Simulation summary

| compound | space group | method | lowest optical phonon at the zone centre (negative if imaginary) [cm⁻¹] |
|---|---|---|---|
| tetragonal Ba2Zn2OSe2F2 | I4/mmm | r²SCAN | 35.38 |